DFT results

According to LDA, As2Te2S [R3m] has a cell volume per atom of 24 A^3/atom.
According to GGA-PBE, ordered PbS0.25Se0.75 [Pmm2] (remark: doubtful: it includes the strain energy of another functional's geometry) has a formation energy of -0.5 eV/atom.
At the r²SCAN level, GaInAsSb [P3m1] (remark: doubtful: it includes the strain energy of another functional's geometry) shows a formation energy of -0.3 eV/atom.
At the GGA-PBEsol level, Al5InWO12 [P1] (remark: doubtful) shows an orientationally averaged effective hole mass (harmonic average) of 3.232 m_e.
At the GGA-PBE level, zincblende GaAs (uniaxial strain ε = +4.5% along [110]) (remark: doubtful: the gap is so narrow that the bands may be crossed or inverted) shows a computed band gap E_g of 0.1 eV. In the lab, unstrained GaAs (cubic, F-43m) shows a band gap of 1.35 eV.
According to MACE-MPA-0 (machine-learned potential), Sc2SSe2 [P-6m2] has a G_Hill of 19.40 GPa, an E_Hill of 52.17 GPa, a c11 of 96.45 GPa, a c12 of 70.06 GPa, a c13 of 3.52 GPa and a c33 of 156.6 GPa.
According to GGA-PBE, ordered Na2AuSb0.5As0.5 [Amm2] ((100) biaxial strain, ε = +1.5%) has an orientationally averaged effective hole mass (harmonic average) of 0.324 m_e, a strain energy per atom of 1.589 meV per atom and an avg. in-plane stress (+ = tension) of 0.753 GPa.
At the GGA-PBE level, a sheet of SnNb2S6 shows a workfunction of 5.5 eV.